{"compound": "monoclinic Hf3TaSiGe", "space_group": "C2", "method": "r²SCAN", "cell parameter a [angstrom]": 5.212, "unit-cell parameter b [angstrom]": 9.211, "unit-cell edge length c [angstrom]": 5.216, "D_calc [g/cc]": 12.50, "average nearest-neighbor distance [angstrom]": 2.705}